DFT results

- β-Ga2O3 in C2/m, Mo on Ga's site, charge +1, spin 1, on the Ga site with 6 O at a mean 2.00 Å, about C1 symmetry, nucleus: Ga with 4 O at 1.82 to 1.87 Å, 3.36 Å from the atom with the most spin: HSE06 (remark: the isotropic part lacks core polarization) isotropic ⁶⁹Ga hyperfine coupling a 34.8 MHz, axial ⁶⁹Ga hyperfine coupling b (A∥ = a + 2b) 1.71 MHz
- wurtzite GaN in P63mc, Ca on Ga's site next to Fe on Ga's site, charge -1, spin 5/2, about Cs symmetry, nucleus: Ga with 4 N at 1.89 to 1.97 Å, 3.29 Å from the atom with the most spin, mean of 2 alike: r²SCAN on HSE06 geometries (remark: the isotropic part lacks core polarization; in a test radical the isotropic part was over 25% off the all-electron value) isotropic ⁶⁹Ga hyperfine coupling a 8.38 MHz, axial ⁶⁹Ga hyperfine coupling b (A∥ = a + 2b) 0.87 MHz